Simulation summary

TiZrPb2O6 in Pmm2, #25 / PW91 (remark: doubtful) / conduction-band effective mass: 1.14 m_e
orthorhombic SiS2 in Ibam, #72, under an applied pressure of 2 GPa / LDA / conduction-band effective mass: 0.70 m_e
Se3Cl2 in P2_1/c, #14, -1.2% [100] uniaxial strain / LDA (remark: doubtful) / conduction-band effective mass: 1.03 m_e
Pb2SiSe4 in P21/c, -1.5% biaxial strain in the (001) plane / PBEsol / conduction-band effective mass: 0.47 m_e
Ca3SeTe2 in P-6m2, #187 / PBEsol / conduction-band effective mass: 0.46 m_e
chalcopyrite MgSiN2 in I-42d / r²SCAN / conduction-band effective mass: 0.42 m_e
ZnGeO2 in P4mm, #99 / r2SCAN+rVV10 / conduction-band effective mass: 0.59 m_e
TiO2(B) in C2/m, #12, +1.2% [010] uniaxial strain / PBE / conduction-band effective mass: 2.13 m_e; vs expt.: unstrained TiO2 (anatase, I41/amd): electron mass 1 m_e (smallest effective mass, slightly oxygen-deficient)
GeBi3SbTe7 in P3m1, #156 / LDA / conduction-band effective mass: 0.10 m_e
cubic ZrCaO3 in Pm-3m, #221, using the SrZrO3 cell parameters / LDA / conduction-band effective mass: 0.50 m_e
CuLaSTe in P2_1/c, #14, ε_biax = +0.75% in the (010) plane / PBEsol / conduction-band effective mass: 0.27 m_e
Ba2AlTaO6 in P4/mmm / PBEsol (remark: doubtful) / conduction-band effective mass: 0.40 m_e
InY3N4 in I4/mmm, #139 / LDA / conduction-band effective mass: 0.26 m_e
Ga3InO6 in Cm, #8 / PBEsol+D3(BJ) / conduction-band effective mass: 0.20 m_e
WMoS4 in Cm, -3.6% biaxial strain in the (100) plane, other dimensions held / GFN1-xTB (tight binding) (remark: doubtful) / conduction-band effective mass: 0.74 m_e
Ge2ZrTiO6 in P4/mmm / PBEsol / conduction-band effective mass: 0.26 m_e
TiSiO4 in Cmmm, #65, under an applied pressure of 5 GPa / GLLB-SC / conduction-band effective mass: 1.07 m_e
H4NF Ih, ε_biax = -0.5% in the (0001) plane / PBEsol / conduction-band effective mass: 0.54 m_e
wurtzite BP / rev-vdW-DF2 / conduction-band effective mass: 0.34 m_e; vs expt.: BP (zincblende, F-43m): electron mass 0.67 m_e (300 K)
Al6PAs5 in P3m1, #156 / revPBE+D3 / conduction-band effective mass: 0.33 m_e
Hf2TiSiO8 in I-4m2 / PBEsol / conduction-band effective mass: 1.67 m_e
ZrHfSn2O6 in R3m, #160, under an applied pressure of 6 GPa / rev-vdW-DF2 / conduction-band effective mass: 0.38 m_e
O3-CoNaO2 in R-3m, #166, under an applied pressure of 20 GPa / revPBE (remark: doubtful) / conduction-band effective mass: 1.19 m_e
InGaN2 in P3m1, -0.5% uniaxial strain along [0001] / PBEsol (remark: doubtful: the gap is so narrow that the bands may be inverted) / conduction-band effective mass: 0.05 m_e